{"compound": "palladosilicide (palladium silicide)", "method": "r²SCAN", "a [Å]": 6.471, "cell length c [Å]": 3.501, "mass density [g/cm3]": 9.454, "mean nearest-neighbour (NN) spacing [Å]": 2.461, "mean Pd–neighbor distance (4 nearest neighbors) [Å]": 2.527, "experimental value": "a = 6.49, c = 3.43 Å (C22), density = 9.46 g/cm³ (hexagonal, large cell)"}
{"compound": "tetragonal Cu4Hf3Sn4", "space_group": "No. 121", "system": "neutral vacant Cu site, 33-atom host supercell", "method": "HSE06", "calculated gap between the highest occupied and lowest unoccupied levels [eV]": 0.000}
{"compound": "tetragonal Y4AsTe3", "space_group": "No. 139", "system": "(100) surface plane, 9.0 Å thick film", "method": "rev-vdW-DF2", "E_vac − EF [eV]": 3.2}
{"compound": "orthorhombic Ba4La4Sb3As", "space_group": "No. 38", "method": "PBEsol", "remark": "doubtful: it relaxed to a cell whose proportions differ from the given one's by over 8%", "density of states within about 0.4 eV of the Fermi energy [states/eV per atom]": 1.072, "arithmetic mean of the Voigt and Reuss shear moduli [GPa]": 15.48, "polycrystalline Young's modulus (Hill) [GPa]": 40.51, "frequency of the highest optical mode at Γ in the computed cell [cm⁻¹]": 128.6, "formation energy referenced to the I4/mmm phases of BaLaSb and BaLaAs [meV/atom]": 7.144, "Hill-averaged Poisson ratio": 0.308}
{"compound": "orthorhombic BeCd4Te5", "space_group": "No. 44", "system": "neutral vacant Te site (next to 2 Be and 2 Cd), 30-atom host supercell", "method": "r²SCAN", "average displacement of first-nearest-neighbor atoms away from the defect site [Å]": -0.001, "greatest distance moved by any host atom [Å]": 0.745}
{"compound": "zincblende indium arsenide", "system": "neutral vacant In site, 32-atom cell, As-rich growth conditions", "method": "PBEsol", "remark": "doubtful", "formation enthalpy [eV]": 2.5}
{"compound": "Mg6NiO8", "space_group": "Fm-3m", "system": "neutral O vacancy (6-fold site), 60-atom cell", "method": "r²SCAN+rVV10", "total magnetic moment per cell [μB]": 2, "largest local spin magnetic moment μ_spin [μB]": 0.515}
{"compound": "ScPd14Ag", "space_group": "P4/mmm", "system": "neutral Pd vacancy (site 2 of 5), 32-atom cell, from the pure elements", "method": "MACE-MPA-0 (machine-learned potential)", "formation enthalpy [eV]": 1.0}
{"compound": "tetragonal Pt2CuIn", "space_group": "No. 139", "method": "PBEsol", "heat of formation [eV atom⁻¹]": -0.4}
{"compound": "hexagonal ScPt2Zn", "space_group": "No. 194", "system": "(10-10) surface plane, 11.1 Å thick film", "method": "PBEsol", "surface energy γ [J/m2]": 2.1}
{"compound": "KLi2F3", "space_group": "I4/mmm", "system": "(100) surface, 9.4 Å film", "method": "PBEsol", "valence band maximum below the vacuum level [eV]": 7.1}
{"compound": "orthorhombic ordered CdS0.5Te0.5", "space_group": "No. 26", "system": "(010) surface plane, 15.0 Å thick film", "method": "HISS+SOC", "calculated direct gap Eg,dir [eV]": 1.765}